First-principles data

Compound	Symmetry	Method	Density of states N(E) averaged over approximately E_F ± 0.2 eV [states/eV per atom]	Spin polarization near E_F [%]	Maximum spin magnetic moment on a single atom [Bohr magnetons]
Mn3Fe5	R32, no. 155	DFT (PBEsol)	1.551	0.23	1.512